Simulation summary

| Formula | Space group | Case | Functional | Remark | Result |
|---|---|---|---|---|---|
| ordered Ga0.5Al0.5As0.75Sb0.25 | C2 | - | DFT (PBEsol) | - | V/N 24.2 Å³/atom |
| Ag3ScCl6 | R-3 | - | DFT (PBEsol) | doubtful | average electron effective mass 1.78 m_0 |
| NaCdPO4 | I-4 | - | DFT-LDA | - | formation energy from the elements -2.18 eV per atom |
| CsSnTe2S | P1 | - | DFT (r2SCAN) | - | Debye temperature derived from elastic moduli 114.6 K |
| PbCdSSe | P3m1 | - | PET-OMat-S (machine-learned potential) | - | elastic tensor component C44 15.28 GPa; Hill-averaged Poisson ratio 0.328; longitudinal sound velocity vl (polycrystalline) 3.197 km/s; vt (polycrystal) 1.617 km/s; Debye temperature derived from elastic moduli 175.3 K |
| ScZnCoGa | F-43m | - | PBEsol+SOC | - | N(E) within ~0.2 eV of EF 0.723 states/eV per atom |
| Cu10InSn | C2/m | -1.6% (010) biaxial strain | hybrid DFT (HSE06) | - | V/N 13.4 Å³/atom |
| YGa2AlN4 | I-4 | - | DFT (r2SCAN) | - | average electron effective mass 0.26 m_0 |
| Sn2PbSi5 | P-42m | -2.25% [001] uniaxial strain, lateral dimensions fixed | DFT (r2SCAN) | - | average nearest-neighbor distance 2.467 Å; shortest Sn–neighbor distance in the first coordination shell 2.576 Å; longest Sn–neighbour distance in the first coordination sphere 2.576 Å |
| CaSc2SnO6 | R3 | - | DFT (r2SCAN) | - | ε(0) 14.6 |
| ordered In0.5Ga0.25Al0.25S | I-4 | - | DFT (PBEsol) | without LO-TO splitting | highest phonon wavenumber at q = 0 (without LO–TO splitting) 439 cm⁻¹ |
| orthorhombic platinum silicide | Pnma | +3% equibiaxial strain in (100), other strain components zero | hybrid DFT (HSE06) | - | lowest zone-center optical phonon frequency (negative if imaginary) -32.18 cm⁻¹ |
| ordered Ca2AsBr0.5I0.5 | R-3m | - | mBEEF | - | formation energy from the elements -1.67 eV per atom |
| SrMg2Zr3N6 | C2/m | - | mTASK | - | direction-averaged hole mass mh (harmonic mean) 0.442 m_0 |
| pentacopper silicide (Cu5Si) | R32 | at the lattice parameters of Cu5Ge | DFT-LDA | - | N(E) within ~0.2 eV of EF 0.284 states/eV per atom |
| K2BaSnI6 | R3 | - | hybrid DFT (HSE06) | - | lowest zone-center optical phonon frequency (negative if imaginary) 29.22 cm⁻¹ |
| KMgP | P4/nmm | - | DFT (r2SCAN) | - | formation energy from the elements -0.81 eV per atom |
| chalcopyrite Ga0.5Al0.5N | - | - | DFT (PBEsol) | without LO-TO splitting | highest phonon wavenumber at q = 0 (without LO–TO splitting) 712 cm⁻¹ |
| RhCuTe4 | P2/m | external pressure of 8 GPa | DFT (r2SCAN) | - | cell parameter a 5.042 Å; unit cell dimension b 3.890 Å; lattice constant c 6.764 Å; mass per unit volume 8.471 g/cm³; average nearest-neighbor distance 2.589 Å; shortest Te–neighbor distance in the first coordination shell 2.565 Å |
| Co2Fe | C2/c | - | vdW-DF2 | - | N(E) within ~0.2 eV of EF 0.981 states/eV per atom; spin polarization near EF -65.30 %; maximum spin magnetic moment on a single atom 2.557 μB |
| YCr2SiP | I4mm | - | r²SCAN+SOC | not the ground state | magnetization M 0.96 μB per atom |
| AuRhO2 | R-3m | - | PET-OMAD-S (machine-learned potential) | without LO-TO splitting | highest phonon wavenumber at q = 0 (without LO–TO splitting) 637 cm⁻¹ |
| SnI3 | C2/m | - | SOGGA11-X | - | theoretical energy gap 4.00 eV |
| NiPtSb2 | P-3m1 | - | PBEsol+DMFT | - | theoretical energy gap 0.00 eV |